Calculated properties

Task: estimate the PBE result for ScInN2 in R3m (remark: doubtful).
Answer: ε$_s$ 13